Relaxed structures from a DFT study of interstitial He at the Si core of the 90° Shockley partial in SiC (F-43m)

They can include metastable forms and reference structures, such as a clean host or a free molecule. Learned potentials proposed many of the starting structures, and made any amorphous part.

The defect in the dipole's cell (C288HeSi288), relaxed in r2SCAN:
577
Lattice="15.0888 -15.1411 0.0158 16.9147 15.1411 -0.0209 0 0 12.3218" pbc="T T T"
Si 17.457 -12.289 0.016
C 12.054 -10.413 0.011
C 17.395 -10.401 0.01
Si 13.837 -9.778 0.011
C 8.443 -7.878 0.018
C 13.824 -7.882 0.007
Si 15.609 -7.255 0.006
C 15.645 -5.364 0.005
C 20.927 -5.383 0.005
Si 22.7 -4.788 0.021
Si 6.598 -4.691 0.012
Si 17.433 -4.736 0.003
C 22.752 -2.902 0.023
C 27.842 -2.916 0.007
C 6.517 -2.799 0.008
C 17.54 -2.846 0
Si 2.864 -2.202 0.013
Si 14.036 -2.196 0.001
C 2.597 -0.315 0.03
C 14.299 -0.313 0.001
Si 0.799 0.319 0.004
Si 6.01 0.332 0.006
C 16.285 2.212 -0.004
C 27.266 2.159 0.006
Si 18.085 2.842 -0.007
Si 29.042 2.831 -0.005
C 18.157 4.733 0
C 23.55 4.684 0.029
C 12.877 4.769 0.003
Si 25.352 5.334 0.005
Si 14.637 5.38 0
Si 19.953 5.355 0.004
C 9.342 7.244 -0.005
C 14.639 7.257 0.005
C 19.967 7.252 0.002
Si 11.106 7.854 0.018
Si 16.402 7.888 -0.001
Si 21.756 7.888 0.007
C 11.081 9.716 0.046
C 16.36 9.774 -0.004
C 21.728 9.788 -0.003
Si 12.826 10.356 0.005
Si 18.123 10.406 -0.006
C 18.022 12.295 -0.014
Si 14.467 12.908 -0.017
Si 10.955 0.504 0.119
Si 23.545 2.758 0.065
Si 24.521 -2.324 0.17
C 25.054 -0.5 0.606
Si 8.887 0.521 1.121
C 26.588 -0.493 1.317
C 9.409 -2.727 1.447
C 8.527 2.36 1.448
C 13.05 -12.934 1.548
C 20.033 -10.375 1.533
Si 16.507 -9.774 1.549
C 11.13 -7.884 1.547
C 16.492 -7.886 1.546
C 21.777 -7.885 1.537
Si 12.93 -7.252 1.548
Si 18.263 -7.254 1.544
Si 23.547 -7.294 1.549
C 12.967 -5.351 1.547
C 18.293 -5.371 1.543
C 7.548 -5.293 1.548
Si 20.067 -4.755 1.545
Si 9.366 -4.656 1.508
Si 14.773 -4.729 1.546
C 20.15 -2.871 1.539
C 14.88 -2.836 1.546
Si 16.698 -2.205 1.538
Si 11.34 -2.147 1.525
C 22.172 -0.382 1.489
C 16.94 -0.318 1.525
Si 18.765 0.311 1.497
Si 30.168 0.312 1.513
C 3.256 2.219 1.538
C 13.658 2.222 1.539
C 18.965 2.199 1.527
Si 20.798 2.805 1.533
Si 4.981 2.893 1.524
Si 15.434 2.851 1.539
Si 10.245 2.975 1.515
C 15.501 4.737 1.541
C 20.849 4.71 1.543
C 26.244 4.669 1.54
C 10.24 4.816 1.535
Si 6.699 5.399 1.506
Si 12.004 5.393 1.542
Si 17.278 5.367 1.54
C 17.29 7.257 1.541
C 22.668 7.253 1.55
Si 13.752 7.877 1.546
Si 19.069 7.888 1.541
C 13.713 9.752 1.548
C 19.034 9.781 1.537
Si 15.461 10.396 1.537
Si 20.812 10.422 1.536
C 15.366 12.281 1.525
Si 17.103 12.929 1.525
C 16.879 14.82 1.521
Si 14.812 -12.296 1.552
C 14.738 -10.406 1.55
Si 11.131 -9.801 1.553
Si 7.544 -7.227 1.56
C 23.542 -5.446 1.558
Si 25.291 -4.838 1.624
C 3.806 -2.831 1.557
Si 21.924 -2.273 1.553
Si 26.963 -2.329 1.555
Si 5.582 -2.153 1.572
C 5.266 -0.286 1.623
C 11.767 -0.296 1.589
Si 3.454 0.327 1.568
Si 13.51 0.331 1.559
Si 26.268 2.729 1.553
Si 22.656 5.33 1.568
C 11.996 7.252 1.555
C 25.261 -2.995 1.714
He 6.986 1.04 1.678
C 24.384 2.109 1.657
Si 23.92 0.233 1.869
C 9.085 -0.255 2.874
Si 8.596 -2.091 3.014
C 29.273 -0.335 3.013
Si 21.342 0.268 3.018
Si 27.398 0.266 2.964
Si 7.605 2.956 3.013
C 7.586 4.806 3.041
C 15.711 -12.928 3.092
Si 17.462 -12.29 3.095
C 12.05 -10.42 3.09
C 17.395 -10.405 3.089
Si 13.834 -9.782 3.089
Si 19.151 -9.765 3.082
C 8.442 -7.881 3.097
C 13.824 -7.886 3.086
C 19.133 -7.892 3.083
Si 15.609 -7.257 3.085
Si 20.896 -7.276 3.079
Si 10.236 -7.228 3.084
C 15.646 -5.367 3.084
C 20.904 -5.419 3.084
C 10.256 -5.299 3.07
Si 22.669 -4.847 3.091
Si 12.081 -4.702 3.086
Si 17.433 -4.737 3.082
Si 6.648 -4.635 3.094
C 22.676 -3.021 3.089
C 27.845 -2.902 3.103
C 12.165 -2.803 3.094
C 17.536 -2.849 3.079
C 6.634 -2.666 3.093
Si 2.855 -2.204 3.092
Si 14.026 -2.19 3.089
Si 19.327 -2.225 3.076
C 2.603 -0.313 3.099
C 14.303 -0.307 3.111
C 19.549 -0.336 3.055
Si 0.81 0.32 3.076
Si 16.11 0.324 3.085
Si 10.867 0.357 3.089
C 11.031 2.246 3.058
C 16.292 2.212 3.077
C 21.661 2.157 3.096
C 27.242 2.165 3.066
C 5.832 2.338 3.078
Si 18.092 2.84 3.073
Si 29.031 2.82 3.062
Si 12.802 2.858 3.076
C 12.854 4.739 3.082
C 18.162 4.734 3.078
C 23.547 4.683 3.129
Si 25.353 5.331 3.087
Si 9.351 5.403 3.07
Si 14.624 5.364 3.081
Si 19.959 5.358 3.082
C 14.631 7.245 3.085
C 9.341 7.255 3.081
C 19.977 7.263 3.08
Si 11.11 7.849 3.101
Si 16.397 7.882 3.081
Si 21.771 7.905 3.086
C 11.09 9.701 3.129
C 16.356 9.769 3.077
C 21.759 9.827 3.077
Si 12.826 10.359 3.094
Si 18.119 10.403 3.075
C 18.016 12.291 3.067
Si 14.461 12.917 3.057
Si 23.534 2.758 3.185
Si 24.356 -2.348 3.267
Si 5.949 0.465 3.263
C 23.844 -0.514 3.731
Si 8.089 0.509 4.243
C 22.305 -0.503 4.404
C 26.731 -0.38 4.549
C 13.035 -12.938 4.624
Si 14.806 -12.301 4.63
C 14.734 -10.41 4.63
C 20.031 -10.366 4.632
Si 11.149 -9.779 4.63
Si 16.504 -9.776 4.629
C 11.14 -7.871 4.623
C 16.489 -7.889 4.626
C 21.779 -7.882 4.62
Si 18.26 -7.258 4.623
Si 23.548 -7.284 4.637
Si 7.543 -7.23 4.637
Si 12.936 -7.247 4.625
C 12.972 -5.351 4.621
C 18.288 -5.378 4.623
C 23.544 -5.429 4.644
C 7.547 -5.298 4.633
Si 20.061 -4.769 4.622
Si 9.362 -4.658 4.621
Si 14.776 -4.73 4.623
C 20.136 -2.895 4.62
C 3.797 -2.838 4.626
C 14.887 -2.841 4.622
C 9.398 -2.726 4.614
Si 21.907 -2.33 4.611
Si 26.957 -2.272 4.632
Si 5.564 -2.155 4.637
Si 11.295 -2.15 4.648
Si 16.7 -2.205 4.62
C 16.943 -0.32 4.62
Si 13.44 0.341 4.645
Si 18.745 0.314 4.602
Si 30.146 0.309 4.573
C 3.253 2.226 4.625
C 13.644 2.222 4.62
C 18.953 2.204 4.616
C 8.444 2.316 4.55
Si 15.429 2.847 4.617
Si 20.778 2.819 4.621
Si 26.339 2.809 4.638
Si 4.981 2.907 4.622
Si 10.201 2.9 4.595
C 15.497 4.735 4.621
C 20.842 4.72 4.627
C 26.279 4.713 4.622
C 10.219 4.767 4.607
Si 22.649 5.342 4.649
Si 6.701 5.399 4.593
Si 11.987 5.37 4.624
Si 17.278 5.364 4.619
C 11.988 7.236 4.637
C 17.29 7.254 4.62
C 22.665 7.26 4.631
Si 13.748 7.867 4.626
Si 19.069 7.884 4.62
C 13.714 9.741 4.628
C 19.033 9.777 4.615
Si 15.459 10.395 4.616
Si 20.81 10.417 4.615
C 15.364 12.285 4.603
Si 17.103 12.93 4.604
C 16.878 14.823 4.59
Si 25.3 -4.827 4.683
C 25.276 -2.975 4.74
C 5.13 -0.299 4.72
C 11.576 -0.266 4.69
Si 3.395 0.331 4.659
C 24.558 2.143 4.741
Si 24.987 0.259 4.954
C 7.82 -0.284 5.96
Si 21.515 0.259 6.048
C 10.271 -5.324 6.149
Si 8.316 -2.136 6.092
C 19.637 -0.339 6.101
C 29.355 -0.339 6.129
Si 27.563 0.264 6.083
C 21.693 2.158 6.137
C 5.875 2.254 6.149
Si 7.59 2.932 6.101
C 7.58 4.788 6.127
Si 9.346 5.386 6.146
C 18.024 12.296 6.148
Si 14.466 12.907 6.145
C 15.706 -12.927 6.173
Si 17.457 -12.286 6.175
C 12.054 -10.413 6.172
C 17.395 -10.399 6.17
Si 13.837 -9.778 6.172
Si 19.149 -9.745 6.164
C 8.443 -7.879 6.178
C 13.824 -7.882 6.168
C 19.138 -7.872 6.164
Si 15.609 -7.255 6.167
Si 20.907 -7.257 6.161
Si 10.241 -7.237 6.164
C 15.646 -5.365 6.166
C 20.927 -5.383 6.166
Si 22.7 -4.788 6.182
Si 6.599 -4.696 6.174
Si 12.09 -4.713 6.161
Si 17.433 -4.736 6.163
C 22.752 -2.902 6.184
C 27.842 -2.917 6.169
C 6.521 -2.806 6.17
C 12.194 -2.821 6.158
C 17.54 -2.847 6.16
Si 2.866 -2.198 6.175
Si 14.035 -2.197 6.161
Si 19.338 -2.222 6.152
C 2.598 -0.311 6.204
C 14.297 -0.314 6.162
Si 0.798 0.32 6.171
Si 16.097 0.322 6.15
Si 6.045 0.359 6.189
C 16.284 2.211 6.158
C 27.266 2.159 6.167
C 11.076 2.346 6.152
Si 18.084 2.842 6.154
Si 23.545 2.757 6.226
Si 29.042 2.831 6.156
Si 12.829 2.899 6.159
C 18.156 4.733 6.161
C 23.55 4.684 6.19
C 12.87 4.764 6.165
Si 25.352 5.334 6.166
Si 14.632 5.377 6.162
Si 19.952 5.355 6.166
C 9.341 7.24 6.157
C 14.637 7.255 6.166
C 19.967 7.253 6.163
Si 11.104 7.851 6.179
Si 16.4 7.887 6.16
Si 21.756 7.888 6.168
C 11.08 9.714 6.207
C 16.36 9.774 6.157
C 21.729 9.789 6.158
Si 12.825 10.355 6.166
Si 18.124 10.407 6.155
Si 24.521 -2.324 6.331
Si 10.915 0.501 6.295
C 25.054 -0.5 6.767
Si 8.814 0.504 7.324
C 26.587 -0.493 7.478
C 9.408 -2.73 7.608
C 22.172 -0.382 7.65
C 8.452 2.318 7.625
C 13.05 -12.934 7.709
Si 14.813 -12.295 7.714
C 14.738 -10.406 7.711
C 20.032 -10.37 7.693
Si 11.131 -9.801 7.714
Si 16.507 -9.773 7.71
C 11.13 -7.883 7.708
C 16.492 -7.886 7.707
C 21.777 -7.884 7.698
Si 12.93 -7.252 7.709
Si 18.263 -7.253 7.705
Si 23.547 -7.295 7.71
Si 7.545 -7.229 7.721
C 12.966 -5.351 7.707
C 18.293 -5.371 7.704
C 23.542 -5.447 7.719
C 7.549 -5.297 7.709
Si 20.067 -4.755 7.705
Si 9.367 -4.659 7.669
Si 14.773 -4.73 7.706
C 20.15 -2.871 7.7
C 3.82 -2.814 7.718
C 14.88 -2.837 7.706
Si 21.924 -2.273 7.714
Si 26.962 -2.329 7.716
Si 16.698 -2.205 7.699
Si 5.606 -2.146 7.732
Si 11.338 -2.15 7.685
C 11.758 -0.298 7.746
C 16.941 -0.319 7.685
Si 3.473 0.342 7.729
Si 13.504 0.329 7.716
Si 18.765 0.31 7.658
Si 30.166 0.312 7.675
C 3.26 2.227 7.698
C 13.653 2.22 7.699
C 18.966 2.199 7.688
Si 26.268 2.729 7.714
Si 15.431 2.85 7.699
Si 20.798 2.804 7.694
Si 4.983 2.901 7.681
Si 10.204 2.946 7.683
C 15.499 4.736 7.702
C 20.849 4.71 7.703
C 26.244 4.669 7.701
C 10.222 4.795 7.698
Si 22.656 5.33 7.729
Si 6.698 5.4 7.668
Si 11.992 5.38 7.704
Si 17.278 5.368 7.701
C 11.989 7.243 7.716
C 17.291 7.259 7.702
C 22.668 7.253 7.711
Si 13.748 7.872 7.707
Si 19.071 7.891 7.702
C 13.712 9.749 7.709
C 19.038 9.786 7.698
Si 15.46 10.394 7.698
Si 20.818 10.43 7.697
C 15.366 12.28 7.686
Si 17.103 12.929 7.686
C 16.877 14.82 7.684
Si 25.29 -4.839 7.785
C 5.331 -0.259 7.782
C 24.384 2.108 7.817
C 25.261 -2.996 7.875
Si 23.92 0.233 8.03
C 9.092 -0.274 9.055
Si 27.398 0.266 9.125
Si 13.834 -9.782 9.25
Si 19.151 -9.764 9.244
C 13.824 -7.886 9.248
C 19.133 -7.891 9.244
Si 15.609 -7.257 9.247
Si 20.896 -7.276 9.24
Si 10.236 -7.228 9.245
C 15.646 -5.367 9.245
C 20.904 -5.418 9.245
C 10.256 -5.3 9.232
Si 12.081 -4.703 9.247
Si 17.432 -4.737 9.244
C 22.675 -3.02 9.249
C 17.536 -2.849 9.24
Si 14.027 -2.191 9.249
Si 19.327 -2.225 9.237
Si 8.601 -2.102 9.182
C 19.549 -0.336 9.216
C 29.271 -0.336 9.173
Si 0.815 0.322 9.234
Si 10.868 0.348 9.248
Si 16.111 0.323 9.243
Si 21.342 0.268 9.179
C 11.022 2.238 9.216
C 16.293 2.211 9.236
C 27.242 2.165 9.227
C 5.825 2.349 9.233
Si 18.092 2.841 9.232
Si 29.031 2.821 9.223
Si 7.582 2.946 9.174
Si 12.797 2.855 9.234
C 12.85 4.735 9.243
C 18.163 4.735 9.238
C 7.582 4.8 9.203
Si 25.353 5.33 9.248
Si 9.345 5.398 9.233
Si 14.622 5.363 9.242
Si 19.959 5.358 9.243
C 14.63 7.244 9.245
C 9.339 7.252 9.242
C 19.978 7.264 9.241
Si 16.396 7.882 9.241
Si 21.772 7.905 9.246
C 16.357 9.769 9.238
C 21.761 9.829 9.237
Si 18.121 10.405 9.235
C 18.02 12.294 9.227
Si 14.46 12.917 9.218
C 15.714 -12.927 9.253
Si 17.465 -12.288 9.258
C 12.05 -10.42 9.251
C 17.396 -10.404 9.25
C 8.442 -7.882 9.258
Si 22.669 -4.847 9.252
Si 6.651 -4.637 9.255
C 27.845 -2.903 9.263
C 12.166 -2.805 9.254
C 6.643 -2.671 9.253
Si 2.861 -2.2 9.251
C 2.614 -0.309 9.25
C 14.304 -0.308 9.267
C 21.661 2.157 9.257
Si 23.534 2.758 9.346
C 23.547 4.683 9.29
Si 11.108 7.847 9.262
C 11.089 9.699 9.29
Si 12.825 10.358 9.255
Si 24.356 -2.348 9.428
Si 6.011 0.499 9.379
C 23.844 -0.514 9.892
Si 8.103 0.51 10.414
C 22.305 -0.503 10.565
C 26.731 -0.38 10.71
Si 30.146 0.309 10.732
C 8.448 2.32 10.705
C 16.879 14.823 10.745
C 13.036 -12.938 10.785
Si 14.807 -12.301 10.791
C 14.734 -10.41 10.791
C 20.032 -10.368 10.794
Si 11.149 -9.779 10.791
Si 16.504 -9.776 10.79
C 11.14 -7.87 10.785
C 16.489 -7.889 10.788
C 21.779 -7.881 10.781
Si 18.26 -7.258 10.784
Si 23.547 -7.284 10.797
Si 7.544 -7.23 10.799
Si 12.936 -7.247 10.786
C 12.972 -5.351 10.782
C 18.288 -5.378 10.785
C 23.544 -5.429 10.804
C 7.548 -5.298 10.795
Si 20.061 -4.769 10.783
Si 25.3 -4.826 10.844
Si 9.364 -4.659 10.784
Si 14.776 -4.73 10.784
C 20.136 -2.895 10.781
C 3.8 -2.836 10.786
C 14.887 -2.841 10.783
C 9.401 -2.73 10.781
Si 21.906 -2.33 10.772
Si 26.957 -2.272 10.793
Si 5.568 -2.154 10.787
Si 11.298 -2.153 10.809
Si 16.7 -2.205 10.781
C 5.148 -0.295 10.832
C 11.593 -0.27 10.843
C 16.943 -0.319 10.78
Si 3.406 0.331 10.809
Si 13.45 0.341 10.801
Si 18.745 0.314 10.763
C 3.256 2.225 10.788
C 13.65 2.222 10.775
C 18.953 2.204 10.777
Si 15.433 2.847 10.774
Si 20.778 2.819 10.781
Si 26.338 2.809 10.799
Si 4.984 2.904 10.789
Si 10.205 2.902 10.755
C 15.499 4.735 10.78
C 20.842 4.72 10.788
C 26.279 4.713 10.784
C 10.22 4.768 10.768
Si 22.649 5.342 10.81
Si 6.701 5.399 10.754
Si 11.988 5.371 10.786
Si 17.279 5.365 10.779
C 11.988 7.236 10.798
C 17.29 7.255 10.78
C 22.665 7.26 10.792
Si 13.748 7.868 10.787
Si 19.07 7.885 10.781
C 13.714 9.742 10.788
C 19.034 9.778 10.775
Si 15.459 10.396 10.777
Si 20.811 10.419 10.776
C 15.364 12.285 10.763
Si 17.104 12.93 10.764
C 25.276 -2.974 10.9
C 24.557 2.143 10.902
Si 24.986 0.259 11.115
C 7.823 -0.271 12.133
Si 21.515 0.259 12.209
Si 27.564 0.264 12.243
C 15.706 -12.928 12.333
Si 19.149 -9.748 12.326
C 19.138 -7.874 12.325
Si 20.907 -7.257 12.322
Si 10.241 -7.237 12.326
C 10.271 -5.324 12.312
Si 12.09 -4.713 12.323
C 12.196 -2.821 12.321
Si 19.338 -2.222 12.313
Si 8.316 -2.129 12.256
C 19.636 -0.339 12.262
C 29.356 -0.339 12.288
Si 16.099 0.323 12.312
C 5.884 2.242 12.313
C 21.692 2.158 12.298
C 11.1 2.353 12.303
Si 7.609 2.936 12.261
Si 12.845 2.904 12.315
C 7.582 4.792 12.287
Si 9.35 5.39 12.307
